compound & system & theory & remark & result \\
\hline
unsupported 6-cation-layer ZrO₂ (001) slab cleaved from the tetragonal P42/nmc phase & 2 O replaced with 2 NH per face per 26 Å² surface unit cell, indices based on a 3.6 × 3.6 × 5.2 Å unit cell & HSE06 on r2SCAN+rVV10 geometries & this method missed its lab check; sensitive to the arrangement of H; the k-mesh can miss a band edge & IP (bulk VBM, average of both sides) 6.81 eV \\
free-standing Hf₀.₅Zr₀.₅O₂ slab (parent phase: monoclinic P21/c, orientation: (1̄11), cation layers: 6) & Hf and Zr in alternate planes, bare, doped with 1 La for Hf and 1 interstitial H per 44 Å² cell, dopants in the outermost cation layer & one-shot HSE06 on r2SCAN+rVV10 orbitals and geometries & not checked against measurements; the k-mesh can miss a band edge & ionization energy (IE) on the side nearer the dopant atoms 6.29 eV; ionization energy at the surface far from the dopants 7.59 eV; dopant-side electron affinity 1.16 eV; electron affinity of the far surface 2.46 eV; computed bandgap (counting any surface states) 5.13 eV \\
free-standing TiO₂(100) (α-PbO₂-type parent phase, Pbcn, No. 60, thickness of 6 cation layers) & indices based on a 4.5 × 5.5 × 4.9 Å unit cell, bare surfaces & one-shot HSE06 on r2SCAN+rVV10 orbitals and geometries & not checked against measurements; the k-mesh can miss a band edge & average ionization potential of the two surfaces 8.83 eV \\
free-standing (100) slab of polar orthorhombic (Pca21) HfO₂ with 6 cation layers & polar axis along c, 2 O replaced by NH on each surface per 25 Å² cell & HSE06 on r2SCAN+rVV10 geometries & not checked against measurements; sensitive to the arrangement of H; the k-mesh can miss a band edge & average ionization potential of the two surfaces 5.95 eV; electron affinity averaged over both surfaces 1.60 eV; computed bandgap (counting any surface states) 4.34 eV \\
free-standing (101) slab of polar orthorhombic (Pca21) Hf₀.₅Zr₀.₅O₂ with 8 cation layers & c-axis polarization, plane-by-plane Hf/Zr alternation, top and bottom each with 1 × (2 F in place of one O) per 37 Å² cell & r2SCAN+rVV10 & not checked against measurements; it may have no barrier to the lower form; only metastable; the k-mesh can miss a band edge & ionization energy I at the face with positive polarization charge 6.72 eV; IE of the P⁻ face 8.57 eV; electron affinity E_vac − EC on the side with positive bound polarization charge 3.43 eV; EA (negative polar face) 5.29 eV; computed bandgap (counting any surface states) 3.29 eV \\
a free-standing (001) film of 6 cation layers cut from polar orthorhombic (Pca21) Hf0.5Zr0.5O2 & polar axis c, Hf and Zr in alternate planes, 1×2 cell, with 2 × (OH⁻ added on the positive face and H⁺ added on the negative face), doped with 1 Si for Hf per 53 Å² cell, dopants in the outermost cation layer at the polarization's positive face & one-shot HSE06 on r2SCAN+rVV10 orbitals and geometries & not checked against measurements; sensitive to the arrangement of H; the k-mesh can miss a band edge & ionization energy I at the face with positive polarization charge 7.47 eV; IE of the P⁻ face 6.66 eV; electron affinity E_vac − EC on the side with positive bound polarization charge 2.12 eV; EA (negative polar face) 1.31 eV; computed bandgap (counting any surface states) 5.35 eV \\
unsupported w-ZnO(101̄0) film (P6_3mc, 6 cation layers) & bare slab, in-plane cell relaxed, areas from the unrelaxed cell & one-shot HSE06 on r2SCAN+rVV10 orbitals and geometries & this method missed its lab check; the k-mesh can miss a band edge & IP (bulk VBM, average of both sides) 7.29 eV \\
a free-standing (101) film of 6 cation layers cut from rutile (P42/mnm) GeO2 & 2×1 cell, with 1 H2O taken up on each face per 46 Å² cell & one-shot HSE06 on r2SCAN+rVV10 orbitals and geometries & this method missed its lab check; sensitive to the arrangement of H; the k-mesh can miss a band edge & IP (bulk VBM, average of both sides) 8.75 eV \\
unsupported w-AlN(112̄0) film (P6_3mc, 10 cation layers) & +2% equibiaxial strain, adsorbate-free & one-shot HSE06 on r2SCAN+rVV10 orbitals and geometries & not checked against measurements; the k-mesh can miss a band edge & average ionization potential of the two surfaces 6.58 eV; electron affinity averaged over both surfaces 2.31 eV; computed bandgap (counting any surface states) 4.27 eV \\
unsupported (0001) slab of corundum-type α-Ga₂O₃ (space group R3̄c) containing 5 cation layers & indices based on a 5.0 × 5.0 × 13.4 Å unit cell, bare surfaces & one-shot HSE06 on r2SCAN+rVV10 orbitals and geometries & not checked against measurements; the k-mesh can miss a band edge & average ionization potential of the two surfaces 7.92 eV; electron affinity averaged over both surfaces 3.28 eV; computed bandgap (counting any surface states) 4.64 eV \\
free-standing HfO₂ slab (parent phase: monoclinic P21/c, orientation: (1̄11), cation layers: 6) & bare, doped with 1 Ce for Hf per 44 Å² cell, dopants in the second cation layer & r2SCAN+rVV10 & not checked against measurements; the k-mesh can miss a band edge & ionization energy (IE) on the side nearer the dopant atoms 6.84 eV; ionization energy at the surface far from the dopants 6.84 eV; dopant-side electron affinity 5.00 eV; electron affinity of the far surface 5.00 eV; computed bandgap (counting any surface states) 1.84 eV \\
free-standing (11-20) film of 3 cation layers cut from hexagonal (P-3m1) La2O3 & indices based on a 3.9 × 3.9 × 6.1 Å unit cell, bare surfaces & r2SCAN+rVV10 & the same calculation in HSE06 missed its lab check; the k-mesh can miss a band edge & IP (bulk VBM, average of both sides) 4.46 eV \\